Calculated properties

3C-SiC (F-43m), As on C's site, charge +1, no free-carrier scattering; r2SCAN + T-matrix and Boltzmann transport (remark: this method missed its lab check on dopants that give free carriers; the defect's scattering is probably a little low; may not be converged in the phonon mesh; rough, as it's largely extrapolated to long waves); κ_ph (T = 300 K, n_def = 1 × 10²¹ cm⁻³): 90.0 W/m-K